With r²SCAN+rVV10, we obtain for Sn-alloyed anatase TiO₂ with 1 Sn on the Ti sublattice per 8 formula units (equilibrium P4̄2m lattice, parent anatase cell axes ordered so that a ≤ b) (remark: not checked against measurements) a lattice constant a of 3.792 Å, a lattice constant b of 3.792 Å, a lattice constant c of 9.702 Å and a volume per formula unit of 34.88 Å³.
With PBEsol on r²SCAN geometries, we obtain for ruthenium diffusion by exchange with a vacancy in TiN [No. 225] (substitutional on the N site, paired with V_N) (remark: not checked against measurements; activation energies built on it missed their lab check) a migration barrier (in all three dimensions) of 2.72 eV and a top of the highest hop in which the guest moves (above the lowest guest-vacancy pair) of 0.52 eV.
With scalar-relativistic r²SCAN, we obtain for an isolated Si⁰–As⁰ atom pair (lowest potential curve found, separated-atom asymptote set to zero) (remark: not checked against measurements) an interaction energy (0.5 Å apart) of 928.4 eV, an interaction energy (0.6 Å apart) of 530.5 eV, an interaction energy (0.7 Å apart) of 303.0 eV, an interaction energy (0.8 Å apart) of 181.2 eV, an interaction energy (0.9 Å apart) of 114.0 eV and an interaction energy (1 Å apart) of 74.25 eV.
With r2SCAN meta-GGA, we obtain for an O atom (bonded to 1 In, 1 Ga and 2 Zn; 3.28 Å from the defect) at interstitial H (charge -1; as H on metal; nearest metals Zn at 1.7 Å, Ga at 1.9 Å, In at 3.0 Å, In at 3.3 Å and Zn at 3.4 Å) in InGaZnO₄ with an amorphous structure (remark: such values missed their lab check; a learned potential made the glass; usually not the lowest form at this charge) a quadrupole coupling C_Q of ¹⁷O of 2.91 MHz and a field-gradient asymmetry η of 0.77.
Calculations on an In atom (neighbours O at 2.12, 2.14, 2.22, 2.28 and 2.32 Å; nearest metal Zn at 2.93 Å; 2.12 Å from the defect) with the most spin in its sphere at an O vacancy (charge +1; the missing O was bonded to 2 In and 2 Zn; nearest metals Zn at 2.0 Å, In at 2.1 Å, In at 2.3 Å, Zn at 2.5 Å and In at 3.2 Å) in amorphous 1:1:2 indium-gallium-zinc oxide with LAK on r²SCAN geometries (remark: not checked against measurements; a learned potential made the glass; the isotropic part lacks core polarization; this form is never the stable one in HSE06) yield an isotropic ¹¹⁵In hyperfine coupling of 1645 MHz, a principal ¹¹⁵In hyperfine value (smallest in size) of 1596 MHz, a principal ¹¹⁵In hyperfine value (middle in size) of 1598 MHz and a principal ¹¹⁵In hyperfine value (largest in size) of 1741 MHz.
With transition-state theory on r²SCAN-D4//PBE0-D3(BJ), we obtain for the gas-phase reaction MoCpH(CO)3 + NH3 → MoH(NH2)(CO)3 + CpH (remark: not checked against measurements; the saddle lies below the separated products; the barrier from the reactants' complex may be much higher) a log10 of the rate per molecule in s⁻¹ under 100 Pa of the co-reactant (200 °C) of -17.0, a log10 of the rate per molecule in s⁻¹ under 100 Pa of the co-reactant (300 °C) of -13.7 and a log10 of the rate per molecule in s⁻¹ under 100 Pa of the co-reactant (400 °C) of -11.3.
Calculations on the reaction O-H* + MoO2Cl2 → O-MoO2Cl* + HCl at a full inhibitor layer of hexanethiol (bound by HexSH + OH* → C6H13S* + H2O; 4.5 per nm²), less one molecule per cell, on a-Al₂O₃ with an OH site density of 7.2 sites/nm² (in-plane cell area 1.11 nm², pressure of the gas 10 Pa) with transition-state theory on r²SCAN+rVV10 (remark: not checked against measurements; from a constrained structure, not a true saddle; one patch of a glass that a learned potential made; the slab has a lower form; with estimated vibrations) yield a log10 of the prefactor of the reaction from the adsorbed state in s⁻¹ (400 °C) of 12.4 and a log10 of the rate constant of the reaction from the adsorbed state in s⁻¹ (400 °C) of 5.4.
With PBE0-D3(BJ)//ωB97X-D3(BJ), we obtain for gaseous SnMe3(SiMe3) (name: trimethyl(trimethylsilyl)tin) (remark: not checked against measurements) a vertical ionization energy of 8.20 eV and an adiabatic ionization energy of 7.41 eV.
Calculations on the reaction Zn(py)* + pyridine(g) → Zn(py)2* (py = pyridine) at a top Zn atom (originally bonded to 5 F) on ZnF₂ (110) (1.65 nm² supercell) with HSE06-D3(BJ)//r²SCAN+rVV10 (remark: not checked against measurements; a state may be metastable) yield a reaction energy of the ligand's uptake of -0.56 eV.
Calculations on BaSb₂ [No. 11] (crystal structure from r2SCAN, cell edges b, a, c in order of increasing length) with r²SCAN+SOC + Boltzmann transport with a constant mean free path (remark: not checked against measurements; without dispersion, so weakly bound layers or chains may lie too far apart; its Fermi surface is small, so slight doping could change this greatly) yield a transverse orbital magnetoresistance Δρ/ρ (averaged over three axes, with field times mean free path at 100 T nm) of 4.7 %, a transverse orbital magnetoresistance Δρ/ρ (averaged over three axes, with field times mean free path at 1000 T nm) of 180 %, a longitudinal orbital magnetoresistance Δρ/ρ (averaged over three axes, with field times mean free path at 100 T nm) of 1.4 % and a longitudinal orbital magnetoresistance Δρ/ρ (averaged over three axes, with field times mean free path at 1000 T nm) of 16 %.
Calculations on Mo migration by the interstitial mechanism in Ta2C [P-3m1] with HSE06 on r²SCAN geometries (remark: not checked against measurements; a hybrid on so coarse a k-mesh is unreliable in a metal) yield a migration barrier (within the (001) plane) of 3.14 eV.
Calculations on the gas-phase reaction InF3(PMe3) → InF3 + PMe3 with a collision-limit estimate on CCSD(T)//PBE0-D3(BJ) (remark: not checked against measurements) yield a log10 of an upper bound on the high-pressure rate constant in s⁻¹ (200 °C) of 0.2, a log10 of an upper bound on the high-pressure rate constant in s⁻¹ (300 °C) of 3.1 and a log10 of an upper bound on the high-pressure rate constant in s⁻¹ (400 °C) of 5.2.
With PBE0-D3(BJ)//ωB97X-D3(BJ), we obtain for the gas-phase dissociative electron attachment e⁻ + FeCl2(CO) → FeCl(CO) + Cl⁻ (remark: not checked against measurements) a thermochemical threshold energy at 0 K of 0.00 eV.
With dielectric-dependent range-separated hybrid r²SCAN, we obtain for Cl on S's site beside Cl on S's site in the same plane in free-standing monolayer 2H-WS2 (remark: such values missed their lab check) a transition level above valence band (+2/+1) of 0.67 eV, a transition level below conduction band (+2/+1) of 2.26 eV, a transition level relative to the vacuum level (+2/+1) of -5.76 eV, a transition level above valence band (+1/0) of 1.66 eV, a transition level below conduction band (+1/0) of 1.27 eV and a transition level relative to the vacuum level (+1/0) of -4.77 eV.
Calculations on a Ga atom (bonded to 5 O at 1.83 to 2.00 Å) in amorphous 2:1:1 indium-gallium-zinc oxide (quenched, defect-free, sample ID 4) with r²SCAN with semicore states (remark: such values missed their lab check; a learned potential made the glass; the sign means little, as η is near 1) yield a quadrupole coupling C_Q of ⁷¹Ga of 13.2 MHz.
Calculations on ZrSi2-type LuGe₂ ((111) single crystal, in-plane transport perpendicular to [101̄], fully diffuse surface scattering (p = 0)) with r²SCAN + a Boltzmann size-effect model (remark: not checked against measurements; its bulk resistivity comes from a calculation that missed its lab check) yield a square-wire resistivity at 295 K (5 nm wide) of 98.2 μΩ cm, a square-wire resistivity at 295 K (10 nm wide) of 70.8 μΩ cm and a square-wire resistivity at 295 K (20 nm wide) of 57.4 μΩ cm.
Calculations on GaN with dual cation substitution by Mg (25%) and Zr (25%) in the layered-hexagonal (h-BN-type) phase, layers held planar (zero external stress, random alloy modelled by one Ga₂₄Mg₁₂Zr₁₂N₄₈ SQS) with HSE06 on r²SCAN+rVV10 geometries (remark: not checked against measurements) yield an energy relative to the wurtzite phase of 122.9 meV per formula unit.
Calculations on a 4-atom Mo cluster on hydroxylated monoclinic HfO2(-111), with 2.3 terminal OH and 2.3 bridging OH per nm² with r²SCAN+rVV10 (remark: this method missed its lab check; reactions weren't searched for, so a lower one may exist) yield an energy of a form that breaks surface bonds, relative to the lowest intact form of -1.37 eV.
Calculations on the third transition state in the aqueous cleavage of the Si-Si bond of Si(SiH3)(OH)F-SiH3 (a cluster model of silicon) by HF (3 further explicit waters, etchant at 1 mol/L, associative path; at this point: H transfer) with ωB97M-V/SMD//B3LYP-D4 yield an intrinsic atomic orbital charge on the central Si of 1.62 e and an intrinsic atomic orbital charge on the leaving Si of -0.12 e.
Calculations on the band of the antisymmetric N-C stretch of CH3 bonded to N (mixed with the rock of CH3 bonded to N; 2 modes per cell) at the reacting site after the step Si-H* + HfCp(NMe2)3 → Si-Hf(C5H5)(NMe2)2* + HNMe2 on Si(100)-(2×1), with one H on each dimer atom (1.2 nm² cell) with r²SCAN+rVV10 (remark: the product may have lower forms) yield a harmonic wavenumber of the band's lowest mode of 1162 cm-1 and a harmonic wavenumber of the band's highest mode of 1179 cm-1.
Calculations on hydrogen at an interstitial site near the interface of nitrided SiO₂ with the polar basal faces of 4H-SiC (Si-face 4H-SiC(0001) with nitrided SiO₂, in the amorphous SiO₂ 1.1 Å from interface 1, coordinated to 1 C at charge +2 and 1 Si at charge -1) with HISS (remark: one site in one model; the same calculation in HSE06 missed its lab check) yield a transition level above valence band of 4H-SiC (+1/0) of 2.10 eV and a transition level above valence band of 4H-SiC (0/-1) of 2.65 eV.
With scalar-relativistic r²SCAN, we obtain for an isolated pair of neutral Mg atoms (lowest electronic state found, spin-unrestricted) a net number of unpaired spins (1.4 Å apart) of 2, a net number of unpaired spins (1.5 Å apart) of 2, a net number of unpaired spins (1.6 Å apart) of 2, a net number of unpaired spins (1.8 Å apart) of 2, a net number of unpaired spins (2 Å apart) of 2 and a net number of unpaired spins (2.2 Å apart) of 0.00.
Calculations on atomic Ni adsorbed on Ni(111) with optB88-vdW//rev-vdW-DF2 (remark: the same calculation in rev-vdW-DF2 missed its lab check) yield a formation energy (against Ni(s)) of 1.11 eV.
Calculations on the gas-phase reaction WOCl₄ + CH₃OH → WO(CH₃O)Cl₃ + HCl with ωB97X-D3(BJ) yield a reaction entropy at 298 K and 1 bar of -11.3 J/(mol K) and a zero-point contribution to the reaction enthalpy of -9.2 kJ/mol.
With PBE0-D3(BJ)/SMD//B3LYP-D4, we obtain for F⁻ attack on a Ge(OGeH₃)(OH)₂-OGeH₃ cluster representing GeO₂ with Ge–O bond rupture in aqueous medium (3 additional explicit H₂O, etchant at 1 mol L⁻¹, associative reaction path) (remark: this method missed its lab check) a Gibbs energy of the reactant complex relative to the separated reactants (25 °C) of 15.7 kJ/mol, a Gibbs energy of the first transition state relative to the separated reactants (Ge-F forms, 25 °C) of 36.3 kJ/mol, a Gibbs energy of the intermediate relative to the separated reactants (adduct, 25 °C) of 21.4 kJ/mol, a Gibbs energy of the second transition state relative to the separated reactants (Ge-O breaks and 2 H transfers, 25 °C) of 69.9 kJ/mol and a Gibbs energy of the product complex relative to the separated reactants (25 °C) of 25.4 kJ/mol.
With HSE06 on r²SCAN geometries, we obtain for a Zn atom (bonded to 6 O; to 4 O without the defect; 3.94 Å from the defect) at an O vacancy (charge 0; the missing O was bonded to 1 In and 2 Ga; nearest metals Ga at 1.5 Å, Ga at 1.6 Å, In at 2.7 Å, Zn at 3.3 Å and In at 3.5 Å) in amorphous 1:3:2 indium-gallium-zinc oxide (remark: such values missed their lab check; a learned potential made the glass) a quadrupole coupling C_Q of ⁶⁷Zn of -21.0 MHz.
With HSE06 on r²SCAN+rVV10 geometries, we obtain for a free-standing (001) slab of monoclinic (P21/c) ZrO₂ with 4 cation layers (F substituted for O at 2 F per O, 2 O replaced per 27 Å² on each face) (remark: not checked against measurements; the k-mesh can miss a band edge) an ionisation energy (mean of both faces) of 10.36 eV, an electron affinity (mean of both faces) of 4.75 eV and a calculated band gap (counting any surface states) of 5.60 eV.
Calculations on gaseous AsCl2Br (name: bromodichloroarsine) with ωB97X-D3(BJ) yield a harmonic wavenumber (mode 1 of 6 in ascending order) of 130 cm-1, a harmonic wavenumber (mode 2 of 6 in ascending order) of 143 cm-1, a harmonic wavenumber (mode 3 of 6 in ascending order) of 184 cm-1, a harmonic wavenumber (mode 4 of 6 in ascending order) of 314 cm-1, a harmonic wavenumber (mode 5 of 6 in ascending order) of 415 cm-1 and a harmonic wavenumber (mode 6 of 6 in ascending order) of 432 cm-1.
With transition-state theory on r²SCAN+rVV10 (no better than guessing on published processes), we obtain for the initial uptake of HfCl4 after the inhibitor hexafluoroacetylacetone (enol) (100 Pa; a full layer wherever it stays) on bare W(110) versus amorphous SiO2 with 4.1 OH per nm² (precursor at 10 Pa) (remark: this method missed its lab check on sticking probabilities; first steps on ideal surfaces, not a film's selectivity; one patch of a glass that a learned potential made; the slab has a lower form; this approach missed its lab check on selectivity; uptake on W(110) is rough) a log10 of the uptake rate on W(110) over that on SiO2 (150 °C) of 0.0.
Calculations on a tin substitutional on aluminum (Sn_{Al}) in wurtzite AlN (spin state with total moment 1 μB for defect charge 0 and 0 μB for defect charge -1) with HISS (remark: one charge is never the lowest (negative U); such values missed their lab check) yield a vertical emission energy if radiative (electron capture at charge 0) of 0.15 eV, a vertical photoionization energy (electron release from charge -1) of 3.13 eV, a vertical emission energy if radiative (hole capture at charge -1) of 3.49 eV and a vertical photoionization energy (hole release from charge 0) of 6.47 eV.
With r²SCAN-D4//ωB97X-D3(BJ), we obtain for the gas-phase dissociation GaMe2(NH2) → GaMe2 + NH2 (remark: not checked against measurements) a bond dissociation energy at 0 K of 3.78 eV.
Calculations on an O atom (neighbours In at 2.09 Å (which has 5 O), In at 2.11 Å (6 O), In at 2.14 Å (6 O)) in amorphous 3:1:1 indium-gallium-zinc oxide (no defects, quench #4, broadening = 1 eV, energy calibrated to expt. ZnO peak) with r²SCAN with a full core hole (remark: such values missed their lab check; a learned potential made the glass) yield an onset of the O K-edge absorption (where the cross-section reaches 0.25 Mb) of 531.23 eV, a centroid of the O K-edge absorption (over 528 to 548 eV) of 537.75 eV, a peak energy of the O K-edge absorption (1st of 2 peaks) of 532.9 eV and a peak energy of the O K-edge absorption (2nd of 2 peaks) of 537.8 eV.